Calculated properties

SevenNet-l3i5 (machine-learned potential) run on TiCo2Pt (#123) finished: volume = 13.1 Å3/atom
MACE-MPA-0 (machine-learned potential) run on Hf3TiCN3 (Pm-3m) finished: bulk modulus = 298 GPa
TPSS run on La4Al4SeS (C2/m) finished: near-Fermi-level density of states (DOS, window half-width ≈ 0.4 eV) = 0.419 states/eV per atom
DFT (PBEsol) run on Ti4CuAl3 (#123) finished: formation energy from the elements = -0.34 eV per atom
r2SCAN0 run on KGaSi (#187) finished: computed band gap = 1.13 eV
PET-MAD-S 1.6 (machine-learned potential) run on Ti4MoPd3 (#123) finished: VRH shear modulus G = 33.98 GPa, polycrystalline Young's modulus (Hill) = 94.77 GPa, second-order elastic constant C11 = 172.9 GPa, second-order elastic constant C12 = 154.2 GPa, second-order elastic constant C13 = 125.3 GPa, second-order elastic constant C33 = 192.9 GPa
DFT (PBEsol) run on NbRuPdCu (#47) finished: resistivity ρ at 300 K = 14.0 micro-ohm cm
r2SCAN+D3(BJ) run on InGaSSe2 (#9), -1.5% isotropic strain within the (010) plane finished: volume = 25.2 Å3/atom